{"formula": "β-Si3N4(0001) with 6.0 Si-H and 6.0 NH per nm²", "case": "O atom (bonded to N of the surface) of reacted O3 (split into OH (with H from the slab, on Si), O (on Si) and O (on N)), adsorbate coverage of 0.67 per nm²", "xc": "HSE06 ΔSCF on r2SCAN+rVV10 geometries", "remark": "not checked against measurements; other products may be lower; less sure, as electrons probably drifted into a level that the hole pulls down", "O 1s binding energy shift relative to O bonded to O in gas-phase O3 [eV]": -4.54}
{"formula": "Si0.5Ge0.5(001)/SiO2 heterostructure with the Si0.5Ge0.5 epitaxially strained to Si", "case": "O atom (bonded to 2 Si at 1.63 to 1.65 Å with an angle of 132°; 3.3 Å from the defect's centre; 1.8 Å into the amorphous SiO2 from the interface) at an O vacancy (charge 0; 0.4 Å into the Si0.5Ge0.5 from the interface) in a stack", "xc": "r2SCAN ΔSCF on HSE06 geometries", "remark": "atoms' shifts narrowly missed their lab check; one small model of the interface; the alloy is an ordered stand-in", "O 1s binding energy shift relative to the average inside the defect-free amorphous SiO2 [eV]": -0.78}